DFT results

* CaMgLaWO6 in Cm: DFT-PBEsol (remark: without LO-TO splitting) highest zone-center phonon frequency 724 cm-1